{"formula": "isolated Ba⁰–Pt⁰ atom pair", "case": "lowest electronic state found, relative to the separate atoms", "xc": "scalar-relativistic Hartree-Fock", "remark": "not checked against measurements; lacks spin-orbit coupling, which matters here", "E_int at R = 1.2 Å [eV]": 138.5, "E_int at R = 1.3 Å [eV]": 87.84, "E_int at R = 1.4 Å [eV]": 55.73, "E_int at R = 1.5 Å [eV]": 35.14, "E_int at R = 1.6 Å [eV]": 21.86, "E_int at R = 1.8 Å [eV]": 7.715}
{"formula": "Ga–P bond cleavage in Ga(OH)2(H2O)-PH2 (a cluster model of GaP) by HF in aqueous solution", "case": "6 further explicit waters, etchant at 1 mol/L, a path on which the metal first binds the new group", "xc": "ωB97M-V/C-PCM//B3LYP-D4", "remark": "this method missed its lab check; includes the metal's uptake of water; the metal may hold too few waters", "reactant-complex free energy at 25 °C, referenced to the free reactants [kJ/mol]": -23.3, "Gibbs energy of activation Δ‡G for TS1 measured from the isolated reactants (formation of the Ga-F bond, 25 °C) [kJ/mol]": 2.0, "ΔG of the first intermediate (bond unbroken, new non-aqua ligand on the metal) vs. separated reactants at 25 °C [kJ/mol]": -39.7, "ΔG(TS2, 2 H transfers) vs. separated reactants at 25 °C [kJ/mol]": 37.6, "second-intermediate free energy referenced to the free reactants (bond not yet broken, entering group other than water bonded to the metal, 25 °C) [kJ/mol]": -25.7, "ΔG(separated reactants → product complex) at 25 °C [kJ/mol]": -36.4}
{"formula": "gas-phase ion-pair formation e⁻ + AlMeCl → AlCl⁺ + CH3⁻ + e⁻", "xc": "r2SCAN-D4//ωB97X-D3(BJ)", "remark": "not checked against measurements", "thermochemical threshold at 0 K [eV]": 10.70}
{"formula": "gaseous RhI(CO)2⁺", "case": "doublet, cation of: dicarbonyliodorhodium", "xc": "ωB97X-D3(BJ)", "Hirshfeld atomic charge of Rh [e]": 0.45, "Hirshfeld atomic charge of I [e]": 0.21, "lowest sum of C and O Hirshfeld charges within one carbonyl ligand [e]": 0.15, "highest net charge on an individual carbonyl ligand from Hirshfeld population analysis [e]": 0.19, "Hirshfeld atomic spin population of rhodium": 0.48, "Hirshfeld atomic spin population of iodine": 0.50}
{"formula": "the gas-phase dissociative ionization e⁻ + BMe2I → BMe2 + I⁺ + 2 e⁻", "xc": "r2SCAN-D4//ωB97X-D3(BJ)", "remark": "not checked against measurements", "thermochemical threshold at 0 K [eV]": 13.97}
{"formula": "[001] asymmetric tilt Σ5 (670)/(9-20) GB of fcc-Ir", "xc": "RPBE", "remark": "not checked against measurements", "interfacial work of separation [J m⁻²]": 3.96}
{"formula": "cyclo[CH2CH2CH2CH2CH2CH2] adsorbed on Rh(211)", "xc": "optB88-vdW//rev-vdW-DF2", "remark": "the same calculation in rev-vdW-DF2 missed its lab check", "Ead (negative = bound) [eV]": -0.90, "E_f (vs. CH4(g), H2(g)) [eV]": 2.93}
{"formula": "BCl3 adsorption on OH- and H-covered Si(100)-2×1, one OH and one H per dimer, all OH on the same side of the row", "case": "coverage 0.85 per nm², reacted: split into BOHCl2 (with OH from the surface, unbound) and Cl (on Si), 1 B-Cl bond opened", "xc": "rev-vdW-DF2//r2SCAN+rVV10", "remark": "not checked against measurements; other products may be lower", "reactive adsorption energy relative to the gas-phase molecule (negative = exothermic) [eV]": -1.27}